{"compound": "monoclinic Al2Ca2CdGa2Zn3", "space_group": "C2", "method": "r2SCAN meta-GGA", "mean distance from Zn to its 5 nearest neighbours [Å]": 2.616, "mean distance from Cd to its 5 nearest neighbours [Å]": 2.696}
{"compound": "monoclinic Al2Ca2Cd3Ga2Zn", "space_group": "C2", "method": "r2SCAN meta-GGA", "mean distance from Zn to its 5 nearest neighbours [Å]": 2.646, "mean distance from Cd to its 5 nearest neighbours [Å]": 2.751}